Computed values

reaction TiCpCl3* → TiCl3* + (Cp)* on Si-terminated C54-TiSi2(111) precovered with 7.3 CH3 per nm², A = 1.36 nm² by harmonic transition-state theory on RPBE//rev-vdW-DF2 (remark: the surface itself rearranges; counts from the reactant's rearranged layer; the top may be too high, as its layer is in a higher form than the reactant's; may include a further rebuilding of the surface; only an estimate, as no saddle converged; may be too fast, as any rise to the separated fragments isn't counted) -> decadic logarithm of the reactive sticking coefficient at 300 °C in the absence of blocking by the layer -38.1
H2O on Rh(111) + 2.5 Me-amd/nm² precoverage, 1.57 nm² cell, Me-amd: N,N'-dimethylacetamidinate by r2SCAN+rVV10//rev-vdW-DF2 (remark: the same calculation in rev-vdW-DF2 missed its lab check on clean surfaces; the slab's lower magnetic state isn't used) -> chemisorption or physisorption energy (negative if bound) -0.64 eV
periodic (110) heterostructure of alternating SrTiO3 and SrHfO3 perovskite layers, 2 then 2 cation planes per repeat, zero-stress cell, Pc (No. 7) by r2SCAN+rVV10 (remark: not checked against measurements) -> oxygen character of the valence-band-edge states 0.96, Ti weight at the conduction band minimum (CBM) 0.83, Hf weight at the conduction band minimum (CBM) 0.09, O weight at the conduction band minimum (CBM) 0.05
a-InGaO (In:Ga = 1:5), Ga atom (bonded to 5 O; 3.72 Å from the defect) at an O vacancy holding two H (charge 0; as two H on metals; the missing O was bonded to 3 Ga; nearest metals Ga at 1.9 Å, Ga at 1.9 Å, Ga at 2.1 Å, Ga at 3.1 Å and Ga at 3.6 Å) by r²SCAN (remark: such values missed their lab check; a learned potential made the glass; the sign means little, as η is near 1) -> NQCC C_Q for Ga-71 9.4 MHz, asymmetry ηQ of the quadrupole coupling tensor 0.90
monoclinic ZrO2 [P21/c], Ta on Zr's site next to interstitial O, charge 0, spin 1/2, about C1 symmetry, nucleus: O with 1 O at 2.03 Å and 3 Zr at 2.10 to 2.21 Å, 2.03 Å from the atom with the most spin by r2SCAN on HSE06 geometries (remark: this charge is never the stable one; in a test radical the isotropic part was over 25% off the all-electron value) -> ¹⁷O isotropic hyperfine coupling constant -70.4 MHz, anisotropic ¹⁷O hyperfine coupling constant b (A∥ = a + 2b) -66.4 MHz
clean α-Al2O3(1-102) surface, Cl atom (bonded to Al of the surface) of reacted SiMe3Cl (split into C3H9Si (on O) and Cl (on Al)), surface coverage 0.82 nm⁻² by PBEsol ΔSCF on r2SCAN+rVV10 geometries (remark: its lab check passed, but had no case like this; other products may be lower) -> EB(Cl 2p3/2) (adsorbate-free surface E_vac = 0, calibrated to one experimental line) 203.10 eV
bilayer of BiTeCl (Te-Bi-Cl from the bottom) on BiTeCl (Cl-Bi-Te from the bottom) in AcB CbA stacking, stacking sequence read from the bottom up, capital letters denote anions by r2SCAN+rVV10 (remark: not checked against measurements) -> Γ-point valence band edge referenced to the upper vacuum level -6.681 eV, contribution of layer 1 from the bottom to the valence band maximum 50 %, contribution of layer 2 from the bottom to the valence band maximum 50 %, Γ-point CB edge position vs. top vacuum level -5.018 eV, share of the CBM partial charge density in layer 1 from the bottom 50 %, share of the CBM partial charge density in layer 2 from the bottom 50 %
4H-SiC, P dopant on a C site paired with a vanadium dopant on a Si site, 4H polytype, charge 0, spin 1, on the quasi-cubic site of C and the quasi-cubic site of Si, about C3v symmetry, nucleus: V with 4 C at 1.99 to 2.47 Å and 1 P at 2.28 Å, part of the defect and with the most spin by DD-PBE0 on HSE06 geometries (remark: transition-metal guests' couplings missed their lab check; the orbital term is left out, and may be large) -> Fermi contact contribution to the ⁵¹V hyperfine coupling -73.5 MHz, b(⁵¹V) (A∥ = a + 2b) 38.9 MHz